Calculated properties

Within DFT (PBEsol), the (100) surface of titanium germanide Ti3Ge (Cmcm) (9.0 Å thin film) is found to have a vacuum work function of 3.32 eV. The (001) surface of strontium copper oxide SrCuO4 (P-1) (12.2 Å thin film) was studied in HSE06 hybrid DFT (remark: doubtful), where its vacuum work function equals 5.35 eV. Within TASK, a (010) surface slab of magnesium osmium oxide MgOsO4 (~13 Å slab cut parallel to {110} of the tetragonal parent structure, with Se occupying the outermost O sites) (remark: doubtful) is found to have a vacuum work function of 5.26 eV. A (100) surface slab of scandium nickel silicide Sc2Ni6Si (~8 Å thick, indexed on the ordered crystal's axes, outermost Ni replaced by Pt) was studied in r2SCAN meta-GGA, where its vacuum work function equals 4.53 eV. The (101) surface of U3Si (I4/mcm) (4.8 Å film) was studied in HSE06 hybrid DFT, where its vacuum work function equals 3.58 eV. The (010) surface of strontium aluminum germanide Sr3Al2Ge2 (Immm) (4.8 Å thin film) was studied in HISS, where its vacuum work function equals 2.54 eV. The (010) surface of iridium platinum germanide IrPtGe2 (P2_1/m) (3.7 Å thin film) was studied in HSE06 hybrid DFT, where its vacuum work function equals 4.84 eV. Within DFT (PBEsol), the (110) surface of MgScRhZn intermetallic (F-43m) (6.8 Å thin film) is found to have a vacuum work function of 3.94 eV. Within HSE06+D3(BJ), a sheet of KOsOBr4 (C2/m) (1 layer) (remark: doubtful) is found to have a vacuum work function of 6.73 eV. The (001) surface of Cr4AlTe8 (F-43m) (11.1 Å film) was studied in HISS (remark: doubtful: this k-mesh is coarse for a metal), where its vacuum work function equals 5.73 eV. Within r2SCAN meta-GGA, the (10-10) surface of Sc2FeCo3 intermetallic (P6_3/mmc) (4.2 Å thin film) is found to have a vacuum work function of 3.26 eV. Within r2SCAN+SOC, the (101) surface of platinum aluminum germanide PtAl4Ge (P4/mmm) (6.9 Å thin film) is found to have a vacuum work function of 3.90 eV. The (110) surface of Mn4FePtNi4 intermetallic (P4/m) (18.8 Å thin film) was studied in r2SCAN meta-GGA, where its vacuum work function equals 3.90 eV. Within EV93, the (010) surface of hafnium palladium silicide HfPdSi2 (Pmc2_1) (20.9 Å thin film) is found to have a vacuum work function of 3.07 eV. Within PBEsol+SOC, the (001) surface of lithium uranium nitride LiUN2 (I4_1/amd) (11.0 Å thin film) is found to have a vacuum work function of 2.00 eV. Within DFT (PBEsol), the (100) surface of V5GaAl2 (I4/mmm) (9.1 Å film) is found to have a vacuum work function of 4.52 eV.